Calculations on Ti₄Th₂H₉ [R3] with r²SCAN yield a formation energy of -0.44 eV/atom.
With GGA-PBE, we obtain for Ag₂GdCaGe₂ [P3m1] a largest atomic moment of 6.97 μB, a magnetisation of 0.00 T, a size of the spin polarisation at Fermi level of 0.0 % and a lead of parallel spins over the best other order of -1 meV per magnetic atom.
With r²SCAN, we obtain for Mn₂VB₃ [C2/c] a volume of 8.7 Å³/atom.
With GGA-PBE, we obtain for MgAgAs [F-43m] a formation energy of -0.32 eV/atom.
With r²SCAN, we obtain for CoIr4Al5 [P4/mmm] a density of 12.27 g/cm³, a cohesive energy of 6.07 eV/atom and a states at Fermi level of 0.16 per eV per atom.
Calculations on Eu2Bi2S5 [P-3m1] with r²SCAN+rVV10 (remark: the magnetic order is undecided) yield a net magnetic moment of 1.55 μB/atom.
Calculations on Sc2UO4Te [R-3m] with the learned potential PET-OMATPES, at its own relaxed structure and not DFT's yield a volume in a learned potential, at its own relaxed structure of 15.21 Å³ per atom, a formation energy in a learned potential, at its own relaxed structures of -3.190 eV per atom and an energy above rivals in a learned potential, at its own relaxed structures of 102 meV per atom.
Calculations on CoF₄ [P2₁/c] with r²SCAN yield a net magnetic moment of 0.60 μB/atom.
With GGA-PBEsol, we obtain for Ag₂SrO₄ [I4₁/a] a volume of 13.5 Å³/atom.
Calculations on Rb2SrP4O12 [I-4] with HSE yield a net magnetic moment of 0.00 μB/atom.
With GGA-PBE, we obtain for Ni4H3 [Pm-3m] a density of 7.93 g/cm³, an energy above competing phases of 20 meV/atom, a cohesive energy of 3.70 eV/atom and a states at Fermi level of 0.70 per eV per atom.
With r²SCAN+U, we obtain for Ni₃Sr₂Te₂O₁₂ [C2] a volume of 13.5 Å³/atom.